DFT results

Sb$_{4}$O$_{5}$ [No. 156] | DFT-r2SCAN | magnetic moment per atom: 0.00 μ_B/atom
Hg2AsBr [Pmma, No. 51] | r2SCAN+D4 | magnetic moment per atom: 0.00 μ_B/atom